First-principles data

Q: What does HSE06 hybrid DFT give for TiMoGe₂Si₂ (space group Amm2) (uniaxial ε_[001] = +2%, ε⊥ = 0)?
A: The density of states N(E) averaged over approximately EF ± 0.2 eV is 0.334 states/eV per atom, the energy relative to the unstrained structure is 6.298 meV per atom and the uniaxial stress σ (positive in tension) is 6.848 GPa.

Task: estimate the DFT (PBEsol) result for Mg₃Mn₃Se₄Te₂ (space group P3m1) (remark: not the ground state).
Answer: elastic stiffness constant C44 10.35 GPa, maximum local spin moment 4.350 Bohr magnetons, Poisson's ratio νH in the Hill approximation 0.374, vL (polycrystal) 3.818 km/s, polycrystalline shear wave velocity 1.710 km/s and Debye temperature from elastic constants 190.8 K